DFT results

crystal & symmetry & functional & remark & top zone-centre optical mode [cm^-1] \\
\hline
Be₂Zn₂TeS₃ & Cm, monoclinic & GGA-PBEsol & without LO-TO splitting & 561 \\